Crystal  Symmetry  Case  Method  Remark  Total magnetic moment per cell [μB]  Maximum atom-resolved spin moment [μB]
Cs2LaBiSe4  P2/m  substitutional Zn on the Bi site, 1 out of 4  RS-DDH  -  1  0.257
NaICl2  R-3m  neutral antisite I on the Na sublattice, periodic cell with 28 atoms  r2SCAN+D3(BJ)  -  2  0.808
BiAlB2O6  C2  substitutional Cd on the Al site, 1 out of 4  PBEsol  -  1  0.167
PbCd5S6  Pm  substitutional P on the S site (site 1 of 6), 1 out of 12  LDA  doubtful  0.000  0.000